{"compound": "bare α-Al2O3 (1-102) substrate", "method": "r2SCAN ΔSCF on r2SCAN+rVV10 geometries", "remark": "its calibration, in a metal, may not carry over", "Al 2p3/2 binding energy (interior line, about 4 Å deep, referenced to the vacuum level, calibrated to one measured line) [eV]": 79.17}